Computed values

At the DFT-LDA level, Y4As3Te (space group P63/mmc, #194) shows a density of electronic states g(E) within roughly 0.4 eV on either side of the Fermi level of 0.255 states/eV per atom.